First-principles data

Ti6ON5 (space group C2/m) / DFT (r2SCAN) / formation energy -2.08 eV/atom
Mg6TiO8 (space group Fm-3m) / r2SCAN+rVV10 / formation energy -3.08 eV/atom
Cu2AgPS4 (space group Pmn2_1) / DFT (r2SCAN) / formation energy -0.34 eV/atom
La2NiGa intermetallic (space group P2_1/m) / DFT (r2SCAN) / formation energy -0.47 eV/atom